DFT results

Q: What does DFT (PBEsol) give for ZnBa2Ge (#38)?
A: The compression modulus is 25 GPa.

Q: What does WC give for Sr4Cd (Pm-3m)?
A: The formation energy is 0.09 eV atom⁻¹.

Task: estimate the DFT (r2SCAN) result for PtV (#123).
Answer: average DOS within approximately ±0.2 eV of the Fermi level 0.623 states/eV per atom and ⟨v_F⟩ 4.926 10⁵ m/s

Task: estimate the hybrid DFT (HSE06) result for ZnSrC2O6 (#148) (-0.75% (10-10) biaxial strain).
Answer: theoretical VBM–CBM gap 6.07 eV